RPBE//r²SCAN+rVV10 run on (111) surface of silicon with one H atop every top-layer Si atom, etch step (*Si)SiH3 + HCl(g) → *SiH + SiH3Cl(g) (HCl breaking the last Si-Si back bond), 1.15 nm^2 surface supercell (remark: not checked against measurements) finished: E_ads before reaction (negative = bound) = 0.06 eV, ΔE_rxn (separated reactants → separated products) = -0.73 eV, reaction energy with products still adsorbed, relative to the separated reactants = -0.65 eV, E_des of the gaseous product = -0.08 eV
rev-vdW-DF2//r²SCAN+rVV10 run on (0001)-oriented α-quartz (SiO2) with 9.7 × 10¹⁴ geminal surface hydroxyls per cm², etch step (*O)2SiF2 + MeOH(g) → (*O)SiF2(OCH3) + *OH (MeOH breaking the Si-O back bond), supercell cross-section 1.44 nm² (remark: not checked against measurements) finished: adsorption energy E_ads before reaction (negative = exothermic) = -0.78 eV, product energy relative to the separated reactants = -0.24 eV